1. tetragonal Mg6 Pd1 Zn1 (I4/mmm, No. 139): r²SCAN shear modulus 26.3 GPa, Young's modulus 67.4 GPa, Poisson ratio 0.28, density 3.42 g/cm³, hydrostatic bulk modulus 49.2 GPa, universal anisotropy index 4.9
2. BaMn(PO4)2 (P-3): r²SCAN+U magnetisation 0.23 T